Computed values

- zircon-type HfSiO4, Mo incorporated on the Hf sublattice (Mo_{Hf}): r2SCAN with HSE06 band edges ZPL of the conduction-band-to-defect transition (initial charge state +1) 4.14 eV, structural relaxation energy after a defect of charge +1 captures an electron 1.44 eV, mean phonon energy ħω for electron capture at q = +1 62 meV, lower limit of the Huang-Rhys parameter for electron capture at q = +1 23.1, classical barrier height E_b for radiationless electron capture at defect charge +1 1.27 eV, photoluminescence linewidth at 300 K for recombination of a conduction-band electron with the defect in charge state +1 0.77 eV